First-principles data

formula	symmetry	case	functional	result
TiIn2CaO6	No. 146	at 9 GPa	DFT (r2SCAN)	lattice constant a 5.381 Å; lattice constant c 14.16 Å; density 5.802 g/cm³; mean distance to the nearest neighbour 2.012 Å; shortest distance from O to its first shell of neighbours 1.918 Å; longest distance from O to its first shell of neighbours 2.199 Å
HfK2F4BrCl	No. 8	-	DFT (r2SCAN)	lattice constant a 12.52 Å; lattice constant b 6.067 Å; lattice constant c 5.131 Å; density 3.824 g/cm³; mean distance to the nearest neighbour 2.278 Å; β of the conventional cell 93.45 °
GaAl4N5	Imm2	+0.5% uniaxial strain along [100]	DFT (r2SCAN)	lattice constant a 3.123 Å; lattice constant b 15.55 Å; lattice constant c 4.379 Å; density 3.867 g/cm³; mean distance to the nearest neighbour 1.893 Å; shortest distance from Ga to its first shell of neighbours 1.946 Å
SnGaMg4	No. 123	-	DFT (r2SCAN)	lattice constant a 4.652 Å; lattice constant c 6.646 Å; density 3.298 g/cm³; mean distance to the nearest neighbour 2.825 Å